Computed values

compound & system & method & remark & result \\
\hline
gaseous Ir(CO)(PF3) & name: carbonyl(trifluorophosphine)iridium & ωB97M-V//ωB97X-D3(BJ) & - & Ir 5d contribution to the orbital from which the electron is removed in vertical ionisation 52 %; Ir 6s contribution to the orbital from which the electron is removed in vertical ionisation 44 %; RMS radius of the vertically ionized orbital 1.5 Å \\
gaseous IrClBr3 & name: tribromochloroiridium & ωB97M-V//ωB97X-D3(BJ) & a ground state's spin is unsure; spin-contaminated & Ir 5d contribution to the orbital from which the electron is removed in vertical ionisation 45 %; Br 4p contribution to the orbital from which the electron is removed in vertical ionisation 37 %; Cl 3p contribution to the orbital from which the electron is removed in vertical ionisation 16 %; RMS radius of the vertically ionized orbital 2.0 Å \\
gaseous Ir(hfac)(C2H4) & name: (ethylene)(hexafluoroacetylacetonato)iridium & ωB97M-V//ωB97X-D3(BJ) & - & Ir 5d contribution to the orbital from which the electron is removed in vertical ionisation 82 %; Ir 6s contribution to the orbital from which the electron is removed in vertical ionisation 12 %; RMS radius of the vertically ionized orbital 1.3 Å \\
gaseous Ir(acac)2 & name: bis(acetylacetonato)iridium & ωB97M-V//ωB97X-D3(BJ) & - & Ir 5d contribution to the orbital from which the electron is removed in vertical ionisation 82 %; C 2p contribution to the orbital from which the electron is removed in vertical ionisation 14 %; RMS radius of the vertically ionized orbital 1.6 Å \\